Simulation summary

A neutral magnesium vacancy (V_Mg) (next to 10 Mg, 1 Si and 1 Zn) in ZnMg14Si [P-6m2] (relative to the pure elements, supercell of 32 atoms) was studied in PET-OMat-S (machine-learned potential), where its ΔE_f equals 0.68 eV.
Within DFT-PBEsol, a neutral Cu vacancy (site 3 of 3) in Ti5Cu3Al2 [P3m1] (40-atom cell, from the pure elements) is found to have a ΔE_f of 1.36 eV.